Computed values

Li3NbO4 (lithium niobium oxide) (P2/c)
functional: GW (G0W0 from r2SCAN)
calculated bandgap: 6.26 eV

BaBi2Se4 (barium bismuth selenide) (Cmcm)
functional: HSE06 hybrid DFT
calculated bandgap: 1.11 eV